{"formula": "Cd₂AsCl₂", "sg": "P2₁/c, #14", "case": "(1 1 1̄) surface plane", "xc": "band alignment (HSE06, as a correction to r2SCAN+rVV10)", "remark": "about 0.6 eV less on a face of like energy", "depth of the valence band edge below the water oxidation level at pH 7 with the HSE06 hybrid functional [eV]": 0.55}
{"formula": "Zn₂SnGeP₄", "sg": "I4̄, #82", "case": "(1 1 0) surface plane", "xc": "band alignment (HSE06, as a correction to r2SCAN+rVV10)", "remark": "about 0.4 eV less on a face of like energy", "depth of the valence band edge below the water oxidation level at pH 7 with the HSE06 hybrid functional [eV]": 0.40}